- wurtzite Al0.75Sc0.25N with Si on 4.17% of the cation sites and C on 4.17% of the anion sites, zero stress, single Al34Sc12Si2C2N46 SQS, homogeneous polarization switching via the nonpolar h-BN-like phase: r2SCAN+rVV10 mean anion shift relative to the cation sublattice 1.082 Å, effective charge of an anion over its travel -3.06 e
- reaction [Hf(OH)6]²⁻ + C2H5NO2 ⇌ [Hf(C2H3NO2)(OH)4]²⁻ + 2 H2O in aqueous solution, ligand, in any protonation state: acetohydroxamate: PBE0-D3(BJ)/SMD//B3LYP-D4 with no outer waters (remark: not checked against measurements, and ωB97M-V/SMD's mean absolute error on binding constants is 9.3 log units) base-10 logarithm of the equilibrium constant at 25 °C 6.3
- single Nb atom on free-standing monolayer 1H-WSe2 with a V_WSe3 vacancy complex (one W and three neighbouring Se, cut from the upper face): r2SCAN+rVV10 (remark: not checked against measurements; the atom falls into the opening, which then holds it; leaving the opening costs more) through-sheet diffusion barrier from above, starting at the landing site 0.00 eV, penetration barrier from below, relative to the landing site 0.00 eV
- indium gallium oxide (amorphous, 1 In per 1 Ga), O atom (neighbours Ga at 1.88 Å (which has 4 O), In at 2.08 Å (4 O), In at 2.13 Å (4 O); 2.35 Å from the defect) at an O vacancy (charge 0; the missing O was bonded to 3 In and 1 Ga; nearest metals In at 1.6 Å, In at 2.0 Å, Ga at 2.4 Å, In at 2.4 Å and In at 3.7 Å), 1 eV smearing, energy calibration from the experimental ZnO peak position: LAK with a full core hole on r2SCAN geometries (remark: not checked against measurements; a learned potential made the glass) peak absorption cross section at the oxygen K edge (1st peak out of 2) 0.93 Mb, O K-edge absorption cross section at the 2nd of 2 peaks 0.74 Mb
- O vacancy near the monoclinic-ZrO2(001)/amorphous-SiO2 interface, 0.5 Å into the monoclinic ZrO2 from interface 2, at a site bonded to 1 Si + 2 Zr, Fermi level at the VBM of monoclinic ZrO2, against O2 molecules: HSE06 (remark: one site in one model; not checked against measurements) formation energy for a defect charge of +1 2.32 eV, formation energy for a defect charge of 0 5.73 eV
- surface reaction Ta(NH2)I5(a) → Ta(NH)I5(a) + H(a) on the N termination of ε-TaN(10-11): harmonic transition-state theory on rev-vdW-DF2 (remark: this method missed its lab check on barriers; only an estimate, as no saddle converged) log10 of the forward rate constant in s⁻¹ at 200 °C 10.6, log10 of the forward rate constant in s⁻¹ at 300 °C 10.9, log10 of the forward rate constant in s⁻¹ at 400 °C 11.1
- amorphous indium gallium zinc oxide with an atomic ratio of In:Ga:Zn = 3:1:1, O atom (bonded to 4 In; 3.12 Å from the defect) at interstitial H (charge -1; as a hydroxyl; nearest metals Ga at 2.4 Å, In at 2.5 Å, In at 2.6 Å, Ga at 2.9 Å and In at 3.1 Å): HSE06 on r2SCAN geometries (remark: such values missed their lab check; a learned potential made the glass; it may ionize in a larger cell; metals trap two of the electrons, and in HSE06 such forms are almost never as stable as charge +1; includes a lasting rearrangement of the glass; the sign means little, as η is near 1) C_Q(¹⁷O) -1.34 MHz
- 3C-SiC [F-43m], B on Si's site next to C on Si's site, 3C polytype, charge 0, spin 1/2, about Cs symmetry, nucleus: C with 4 Si at 1.88 to 1.89 Å, 2.94 Å from the atom with the most spin, mean of 2 alike: HSE06 ¹³C hyperfine A-tensor eigenvalue closest to zero 10.5 MHz, principal ¹³C hyperfine coupling constant of intermediate magnitude 10.7 MHz, A(¹³C) principal value (largest in magnitude) 22.6 MHz, core-polarization correction to the ¹³C Fermi-contact hyperfine coupling -4.03 MHz
- Ga on W's site in amorphous W36Si14N50, mean over sites: r2SCAN (remark: not checked against measurements; a learned potential made the glass; only 1 site gave a value; sites were chosen for an easy hop of the host's atom) Eb(solute–V_W), neighbouring pair, positive for attraction 0.95 eV
- adsorbate-free GaN(10-10), ordered monolayer of the sulfonic acid C10H5F17O3S (R-SO3H → RSO3* + H*, R = 1H,1H,2H,2H-perfluorodecyl, H* on a surface anion), 3.04 molecules/nm², 1 per cell: rev-vdW-DF2 (remark: this kind of calculation missed its lab check; such tilts were far too large) θ_tilt of the chains (vs surface normal) 39 °
- HfS2, P-3m1 phase, with 2.08% of S replaced by Br (6.2 × 10^20 cm^-3), layered bulk, neutral dopants in a periodic supercell, undoped r2SCAN+rVV10 lattice parameters, without SOC: LAK on r2SCAN+rVV10 geometries (remark: not checked against measurements) ΔEC on doping, lowest sublevel of the split edge -0.067 eV, spectral weight of the lowest level formed by splitting of the conduction band edge Ec 27 %, ΔE of the second-lowest split CBM level (doped minus undoped) -0.010 eV, Bloch spectral weight of the next-to-lowest level of the split CB edge 63 %, energy change from undoped to doped crystal for the third-lowest sublevel of the conduction band minimum 0.130 eV, spectral weight of the third-lowest split conduction-band-edge level 9 %
- bare Rh(111) surface, C atom (bonded to H, C and Co, and to 2 Rh of the surface) of intact adsorbed dicobalt hexacarbonyl tert-butylacetylene, at a coverage of 1.01/nm²: r2SCAN ΔSCF on r2SCAN+rVV10 geometries (remark: not checked against measurements; partly dissociated, with a bond stretched by over 18%; at best metastable, as a reacted form is lower) core-level C 1s binding-energy shift (relative to C bonded to H, C and 2 Co in gaseous CCTBA, after adding the adsorbate-free surface's work function) -1.07 eV, initial-state part of the C 1s shift (relative to C bonded to H, C and 2 Co in gaseous CCTBA, after adding the adsorbate-free surface's work function) 1.23 eV, final-state (screening) part of the C 1s shift (relative to C bonded to H, C and 2 Co in gaseous CCTBA, after adding the adsorbate-free surface's work function) -2.30 eV
- cubic GaP, substitutional Sn impurity at the P site (SnP), spin magnetic moments of 1 and 0 μB in charge states 0 and -1, respectively: DD-r2SCAN (remark: from an extrapolated curve; such barriers missed their lab check, and real ones can be far lower) classical electron capture barrier at charge 0 from the configuration coordinate diagram 1.99 eV, classical thermal barrier for hole capture from the 1D configuration-coordinate model, starting charge state -1 0.34 eV
- layered hexagonal (held flat) ZnO with Na on 4.17% of the cation sites and compensating vacancies on 2.08% of the O sites, stress-free, one quasi-random Zn46Na2O47 cell: LDA (remark: not checked against measurements) energy above the wurtzite phase 97.4 meV per formula unit
- additional scandium atom in the amorphous La2O3 matrix, q = +3 e, Fermi level in mid-gap, arithmetic mean over the global-minimum sites of the cells: r2SCAN (remark: not checked against measurements; a learned potential made the glass; the glass settled further in some cells) heat of solution relative to bulk Sc -6.54 eV, formation energy with μ_Sc set to the energy of an isolated Sc atom -10.55 eV
- pristine AlN (10-10) facet, F atom (bonded to C, and to Al of the surface; F-C 1.50 Å, F-surface Al 1.95 Å) of intact adsorbed hexafluoroacetylacetone (enol), at a coverage of 1.08/nm²: PBEsol ΔSCF on r2SCAN+rVV10 geometries (remark: its lab check passed, but had no case like this; at best metastable, as a reacted form is lower) F 1s binding energy (referenced to the vacuum level of the adsorbate-free surface, calibrated to one measured line) 692.74 eV